Within r2SCAN+rVV10, La3FeBi [Amm2] is found to have an E$_{form}$ of -0.43 eV atom⁻¹. Rb$_{2}$LaUTe$_{4}$ [P2/m] was studied in r2SCAN+rVV10, where its E$_{form}$ equals -1.50 eV atom⁻¹. Sr$_{2}$Pt$_{2}$In [Immm] was studied in r2SCAN, where its E$_{form}$ equals -0.88 eV atom⁻¹. Within r2SCAN+rVV10, Rb2MgCdCl6 [R-3m, #166] is found to have an E$_{form}$ of -2.05 eV atom⁻¹. AuInSnSe$_{3}$ [Cmcm] was studied in r2SCAN+rVV10, where its E$_{form}$ equals -0.44 eV atom⁻¹. Within r2SCAN+rVV10, MgO$_{6}$H$_{12}$I$_{8}$ [P-1] is found to have an E$_{form}$ of -0.91 eV atom⁻¹. Fe2TcI8 [C2/m] was studied in r2SCAN+U+rVV10, where its E$_{form}$ equals -0.26 eV atom⁻¹. Within r2SCAN+rVV10, RbTlPbBr$_{6}$ [P312] is found to have an E$_{form}$ of -1.03 eV atom⁻¹. Within r2SCAN+rVV10, Rb$_{3}$PrTm$_{2}$Se$_{6}$ [C2/m] is found to have an E$_{form}$ of -2.02 eV atom⁻¹. Within r2SCAN, Pt$_{2}$In$_{2}$O$_{7}$ [Fd-3m] is found to have an E$_{form}$ of -1.29 eV atom⁻¹. Tl4USe4 [#12] was studied in r2SCAN+rVV10, where its E$_{form}$ equals -0.85 eV atom⁻¹. Within r2SCAN, TaNbMo14 [Cmmm] is found to have an E$_{form}$ of -0.06 eV atom⁻¹. CaCoSi3 [Cmmm] was studied in r2SCAN, where its E$_{form}$ equals -0.39 eV atom⁻¹. Within r2SCAN, Rb$_{2}$PtF$_{8}$ [C2/m] is found to have an E$_{form}$ of -1.93 eV atom⁻¹. Within r2SCAN, Ba2ZnB2S6 [#12] is found to have an E$_{form}$ of -1.29 eV atom⁻¹. EuYCuSeS$_{2}$ [Cmcm] was studied in r2SCAN, where its E$_{form}$ equals -1.87 eV atom⁻¹. Within r2SCAN, MgCuAu14 [P4/mmm] is found to have an E$_{form}$ of -0.10 eV atom⁻¹. RbCe$_{2}$Cl$_{6}$ [C2/c] was studied in r2SCAN+U, where its E$_{form}$ equals -2.56 eV atom⁻¹. Sc$_{4}$Mo$_{2}$Si$_{3}$C$_{3}$ [C2/c] was studied in r2SCAN, where its E$_{form}$ equals -0.66 eV atom⁻¹. La3AgSn3 [C2/m] was studied in r2SCAN, where its E$_{form}$ equals -0.81 eV atom⁻¹. Within r2SCAN, K$_{2}$LuIrO$_{6}$ [Fm-3m] is found to have an E$_{form}$ of -1.89 eV atom⁻¹. Y$_{2}$Ni$_{3}$CuAl$_{4}$ [P-4m2] was studied in r2SCAN, where its E$_{form}$ equals -0.54 eV atom⁻¹. Pd$_{8}$Se [P-62m] was studied in r2SCAN, where its E$_{form}$ equals 0.03 eV atom⁻¹. ScRh$_{3}$As$_{2}$ [C2/m] was studied in r2SCAN, where its E$_{form}$ equals -0.82 eV atom⁻¹.